DFT results

crystal, symmetry, theory, result, observed
BaPd2Si2, Cmcm, r2SCAN, Drude plasma energy 3.4 eV; ⟨v_F²⟩^(1/2) 0.63 ×10⁶ m/s; logarithmic average phonon frequency ω_log 14 meV; α²F(ω)/ω-weighted RMS phonon energy 21 meV; λ⟨ω²⟩ 120 meV²; median phonon energy weighted by α²F(ω)/ω 15 meV, -
CaIrSi₃, "I4mm, No. 107", r2SCAN, Drude plasma energy 4.5 eV; ⟨v_F²⟩^(1/2) 0.60 ×10⁶ m/s; logarithmic average phonon frequency ω_log 20 meV; α²F(ω)/ω-weighted RMS phonon energy 26 meV; λ⟨ω²⟩ 410 meV²; median phonon energy weighted by α²F(ω)/ω 20 meV, -
1T-TiTe₂, -, PBEsol+SOC, plasma frequency along the a axis 3.8 eV; plasma frequency ωp along c 2.0 eV, -
Ti₂SnC MAX phase, -, PBEsol+SOC, Drude plasma energy 4.5 eV; ⟨v_F²⟩^(1/2) 0.51 ×10⁶ m/s; logarithmic average phonon frequency ω_log 29 meV; α²F(ω)/ω-weighted RMS phonon energy 39 meV; λ⟨ω²⟩ 380 meV²; median phonon energy weighted by α²F(ω)/ω 31 meV, -
B2 YZn, -, r2SCAN, Drude plasma energy 4.5 eV; ⟨v_F²⟩^(1/2) 0.44 ×10⁶ m/s; logarithmic average phonon frequency ω_log 13 meV; α²F(ω)/ω-weighted RMS phonon energy 14 meV; λ⟨ω²⟩ 110 meV²; median phonon energy weighted by α²F(ω)/ω 14 meV, -
AuGa₂, "Fm3̄m, No. 225", r2SCAN, Drude plasma energy 7.7 eV; ⟨v_F²⟩^(1/2) 1.22 ×10⁶ m/s; spin-summed Fermi-level DOS 0.29 per eV per atom; λe-ph 0.57; transport electron-phonon coupling constant 0.53; phonon energy at 50% of the integrated transport EPC strength λtr 9.6 meV, "electron–phonon coupling constant 0.442 (fluorite, single crystal, by McMillan's formula, from measured Tc, assuming mu* = 0.1)"
YPt₂B, "P6₂22, No. 180", r2SCAN, Drude plasma energy 1.6 eV; ⟨v_F²⟩^(1/2) 0.26 ×10⁶ m/s; logarithmic average phonon frequency ω_log 17 meV; α²F(ω)/ω-weighted RMS phonon energy 34 meV; λ⟨ω²⟩ 160 meV²; median phonon energy weighted by α²F(ω)/ω 15 meV, -
YNi₃Al₉, "R32, No. 155", r2SCAN, plasma frequency along the a axis 3.5 eV; plasma frequency ωp along c 3.2 eV, -
La₂Ni₂Zn, "Immm, No. 71", r2SCAN, Drude plasma energy 3.4 eV; ⟨v_F²⟩^(1/2) 0.33 ×10⁶ m/s; logarithmic average phonon frequency ω_log 9.0 meV; α²F(ω)/ω-weighted RMS phonon energy 11 meV; λ⟨ω²⟩ 89 meV²; median phonon energy weighted by α²F(ω)/ω 9.2 meV, -
YScPd, "Pnma, No. 62", r2SCAN, Drude plasma energy 2.2 eV; ⟨v_F²⟩^(1/2) 0.21 ×10⁶ m/s; spin-summed Fermi-level DOS 0.99 per eV per atom; λe-ph 0.46; transport electron-phonon coupling constant 0.46; phonon energy at 50% of the integrated transport EPC strength λtr 11 meV, -
SrAu₂Al₅, "Immm, No. 71", r2SCAN, plasma frequency along the a axis 5.7 eV; b-axis plasma energy 4.3 eV; plasma frequency ωp along c 4.6 eV, -
Zr₂Sb, "I4/mmm, No. 139", PBEsol+SOC, plasma frequency along the a axis 4.0 eV; plasma frequency ωp along c 2.6 eV, -